With B3LYP-D4/C-PCM with no outer waters, we obtain for aqueous [Cu(C7H6N2)(H2O)5]²⁺ (octahedral, doublet, ligand bound by 1 ring N, protonated at ring N; ligand, in any protonation state: benzimidazole) an O–H distance for the bond involving the most positive hydrogen atom of 0.972 angstrom, a ZPVE of 639.7 kJ mol⁻¹ and a Cu coordination number of 6.
With B3LYP-D4/C-PCM with no outer waters, we obtain for aqueous-phase [RhCl(OH)(H2O)4]+ (oct., spin mult. 1) an O–H distance for the bond involving the most positive hydrogen atom of 0.975 angstrom, a ZPVE of 307.4 kJ mol⁻¹ and a Rh coordination number of 6.
With B3LYP-D4/C-PCM with no outer waters, we obtain for [Cu(HO2)(H2O)5]²⁺ dissolved in water (octahedral, triplet, ligand bound by 1 OH, protonated at coordinated O; ligand, in any protonation state: peroxide) (remark: a ligand is largely a radical, so the oxidation state is only formal) an O–H distance for the bond involving the most positive hydrogen atom of 0.985 angstrom, a ZPVE of 365.5 kJ mol⁻¹ and a Cu coordination number of 6.
Calculations on aqueous-phase [Pt(C2H6NO)(H2O)2]+ (square planar, singlet, ligand bound by 1 alcohol O and 1 amine N; ligand, in any protonation state: ethanolamine) with B3LYP-D4/C-PCM with no outer waters yield an O–H distance for the bond involving the most positive hydrogen atom of 0.974 angstrom, a ZPVE of 372.8 kJ mol⁻¹ and a Pt coordination number of 4.
Calculations on [TeF3(OH)] in water (disphenoidal, singlet) with B3LYP-D4/C-PCM with no outer waters yield an O–H distance for the bond involving the most positive hydrogen atom of 0.978 angstrom, a ZPVE of 49.3 kJ mol⁻¹ and a Te coordination number of 4.
With B3LYP-D4/C-PCM with no outer waters, we obtain for [Hf(C2H3O2)2(H2O)4]²⁺ dissolved in water (dodecahedral, singlet, ligand bound by 4 carboxyl O; ligand, in any protonation state: acetate) an O–H distance for the bond involving the most positive hydrogen atom of 0.972 angstrom, a ZPVE of 524.9 kJ mol⁻¹ and a Hf coordination number of 8.
With B3LYP-D4/C-PCM with no outer waters, we obtain for Pb(C2O4)(OH)(H2O)⁻ (aq) (distorted seesaw, singlet, ligand bound by 2 carboxyl O; ligand, in any protonation state: oxalate) an O–H distance for the bond involving the most positive hydrogen atom of 0.970 angstrom, a ZPVE of 158.3 kJ mol⁻¹ and a Pb coordination number of 4.
Calculations on aqueous [AsO2(C2O4)(OH)]²⁻ (distorted tetrahedral, singlet, ligand bound by 1 carboxyl O; ligand, in any protonation state: oxalate) with B3LYP-D4/C-PCM with no outer waters yield an O–H distance for the bond involving the most positive hydrogen atom of 0.974 angstrom, a ZPVE of 117.7 kJ mol⁻¹ and an As coordination number of 4.
With B3LYP-D4/C-PCM with no outer waters, we obtain for [Hf(C6H6NO6)(OH)(H2O)3] in water (dodecahedral, singlet, ligand bound by 1 amine N and 3 carboxyl O; ligand, in any protonation state: nitrilotriacetate) an O–H distance for the bond involving the most positive hydrogen atom of 0.972 angstrom, a ZPVE of 576.1 kJ mol⁻¹ and a Hf coordination number of 8.
Calculations on TiF3(OH)(H2O)2⁻ (aq) (octahedral, S = 1/2) with B3LYP-D4/C-PCM with no outer waters yield an O–H distance for the bond involving the most positive hydrogen atom of 0.971 angstrom, a ZPVE of 173.2 kJ mol⁻¹ and a Ti coordination number of 6.